First-principles data

Within scalar-relativistic LDA, an isolated pair of neutral Si and In atoms (lowest electronic state found, relative to the separate atoms) (remark: not checked against measurements) is found to have an interaction energy (0.25 Å apart) of 7402.3 eV, an interaction energy (0.3 Å apart) of 4917.2 eV, an interaction energy (0.35 Å apart) of 3421.0 eV, an interaction energy (0.4 Å apart) of 2408.2 eV, an interaction energy (0.45 Å apart) of 1730.0 eV and an interaction energy (0.5 Å apart) of 1273.6 eV.

Within scalar-relativistic ωB97M-V, the chromium–antimony neutral-atom pair in isolation (most stable electronic state found, E = 0 for the dissociated atoms) (remark: not checked against measurements) is found to have an interaction energy (1.3 Å apart) of 47.88 eV, an interaction energy (1.4 Å apart) of 31.66 eV, an interaction energy (1.5 Å apart) of 20.70 eV, an interaction energy (1.6 Å apart) of 13.31 eV, an interaction energy (1.8 Å apart) of 4.793 eV and an interaction energy (2 Å apart) of 0.863 eV.

the neon–technetium neutral-atom pair in isolation (most stable electronic state found, E = 0 for the dissociated atoms) was studied in scalar-relativistic MP2 (remark: not checked against measurements), where its interaction energy (0.7 Å apart) equals 268.9 eV, its interaction energy (0.8 Å apart) equals 162.8 eV, its interaction energy (0.9 Å apart) equals 104.5 eV, its interaction energy (1 Å apart) equals 68.93 eV, its interaction energy (1.1 Å apart) equals 45.86 eV and its interaction energy (1.2 Å apart) equals 30.51 eV.

the iodine–iridium neutral-atom pair in isolation (most stable electronic state found, E = 0 for the dissociated atoms) was studied in scalar-relativistic CCSD(T) (remark: not checked against measurements), where its interaction energy (1.1 Å apart) equals 212.1 eV.

Within scalar-relativistic Hartree-Fock, an isolated pair of neutral Ne and S atoms (lowest electronic state found, relative to the separate atoms) (remark: not checked against measurements) is found to have an interaction energy (0.1 Å apart) of 11841.9 eV, an interaction energy (0.125 Å apart) of 8317.9 eV, an interaction energy (0.15 Å apart) of 6143.0 eV, an interaction energy (0.2 Å apart) of 3639.2 eV, an interaction energy (0.25 Å apart) of 2294.3 eV and an interaction energy (0.3 Å apart) of 1521.3 eV.

the lithium–germanium neutral-atom pair in isolation (most stable electronic state found, E = 0 for the dissociated atoms) was studied in scalar-relativistic CCSD(T) (remark: not checked against measurements), where its interaction energy (0.3 Å apart) equals 793.7 eV, its interaction energy (0.35 Å apart) equals 551.7 eV, its interaction energy (0.4 Å apart) equals 401.1 eV, its interaction energy (0.45 Å apart) equals 300.4 eV, its interaction energy (0.5 Å apart) equals 228.0 eV and its interaction energy (0.6 Å apart) equals 133.0 eV.

Within scalar-relativistic MP2, the nitrogen–barium neutral-atom pair in isolation (most stable electronic state found, E = 0 for the dissociated atoms) (remark: not checked against measurements) is found to have an interaction energy (1.2 Å apart) of 22.45 eV, an interaction energy (1.3 Å apart) of 12.23 eV, an interaction energy (1.4 Å apart) of 6.075 eV, an interaction energy (1.5 Å apart) of 2.385 eV, an interaction energy (1.6 Å apart) of 0.198 eV and an interaction energy (1.8 Å apart) of -1.814 eV.

the silicon–manganese neutral-atom pair in isolation (most stable electronic state found, E = 0 for the dissociated atoms) was studied in scalar-relativistic r2SCAN (remark: not checked against measurements), where its interaction energy (0.45 Å apart) equals 976.9 eV, its interaction energy (0.5 Å apart) equals 723.8 eV, its interaction energy (0.6 Å apart) equals 425.0 eV, its interaction energy (0.7 Å apart) equals 265.0 eV, its interaction energy (0.8 Å apart) equals 163.3 eV and its interaction energy (0.9 Å apart) equals 98.28 eV.

the neon–aluminum neutral-atom pair in isolation (most stable electronic state found, E = 0 for the dissociated atoms) was studied in scalar-relativistic PBE0 (remark: not checked against measurements), where its interaction energy (0.4 Å apart) equals 633.1 eV, its interaction energy (0.45 Å apart) equals 465.3 eV, its interaction energy (0.5 Å apart) equals 353.7 eV, its interaction energy (0.6 Å apart) equals 225.2 eV, its interaction energy (0.7 Å apart) equals 148.6 eV and its interaction energy (0.8 Å apart) equals 88.05 eV.

Within scalar-relativistic CCSD(T), an isolated pair of neutral Na and Os atoms (lowest electronic state found, relative to the separate atoms) (remark: not checked against measurements) is found to have an interaction energy (0.45 Å apart) of 1687.8 eV, an interaction energy (0.5 Å apart) of 1226.4 eV, an interaction energy (0.6 Å apart) of 668.4 eV, an interaction energy (0.7 Å apart) of 387.6 eV and an interaction energy (0.8 Å apart) of 239.6 eV.

the krypton–bismuth neutral-atom pair in isolation (most stable electronic state found, E = 0 for the dissociated atoms) was studied in scalar-relativistic CCSD(T) (remark: not checked against measurements; lacks spin-orbit coupling, which matters here), where its interaction energy (1.8 Å apart) equals 15.48 eV, its interaction energy (2 Å apart) equals 8.099 eV, its interaction energy (2.2 Å apart) equals 4.489 eV, its interaction energy (2.4 Å apart) equals 2.754 eV, its interaction energy (2.6 Å apart) equals 1.942 eV and its interaction energy (2.8 Å apart) equals 1.100 eV.

Within scalar-relativistic PBE0, the rubidium–rhodium neutral-atom pair in isolation (most stable electronic state found, E = 0 for the dissociated atoms) (remark: not checked against measurements) is found to have an interaction energy (0.3 Å apart) of 10075.1 eV, an interaction energy (0.35 Å apart) of 6799.9 eV, an interaction energy (0.4 Å apart) of 4832.3 eV, an interaction energy (0.45 Å apart) of 3412.7 eV, an interaction energy (0.5 Å apart) of 2441.8 eV and an interaction energy (0.6 Å apart) of 1358.6 eV.

Within scalar-relativistic CCSD(T), an isolated pair of neutral Al and Ru atoms (lowest electronic state found, relative to the separate atoms) (remark: not checked against measurements) is found to have an interaction energy (0.2 Å apart) of 10439.7 eV, an interaction energy (0.25 Å apart) of 6397.6 eV, an interaction energy (0.3 Å apart) of 4184.4 eV, an interaction energy (0.35 Å apart) of 2899.0 eV, an interaction energy (0.4 Å apart) of 2086.4 eV and an interaction energy (0.45 Å apart) of 1503.5 eV.

Within scalar-relativistic CCSD(T), the lithium–xenon neutral-atom pair in isolation (most stable electronic state found, E = 0 for the dissociated atoms) (remark: not checked against measurements; less sure, as one determinant describes the pair poorly) is found to have an interaction energy (0.1 Å apart) of 10757.6 eV.

an isolated pair of neutral As and Pd atoms (lowest electronic state found, relative to the separate atoms) was studied in scalar-relativistic PBE0 (remark: not checked against measurements), where its interaction energy (0.3 Å apart) equals 9383.1 eV, its interaction energy (0.35 Å apart) equals 6266.0 eV, its interaction energy (0.4 Å apart) equals 4391.8 eV, its interaction energy (0.45 Å apart) equals 3161.4 eV, its interaction energy (0.5 Å apart) equals 2247.9 eV and its interaction energy (0.6 Å apart) equals 1205.3 eV.

the potassium–germanium neutral-atom pair in isolation (most stable electronic state found, E = 0 for the dissociated atoms) was studied in scalar-relativistic CCSD(T) (remark: not checked against measurements), where its interaction energy (0.2 Å apart) equals 11247.3 eV, its interaction energy (0.25 Å apart) equals 6870.7 eV, its interaction energy (0.3 Å apart) equals 4441.0 eV, its interaction energy (0.35 Å apart) equals 3031.1 eV, its interaction energy (0.4 Å apart) equals 2169.6 eV and its interaction energy (0.45 Å apart) equals 1596.4 eV.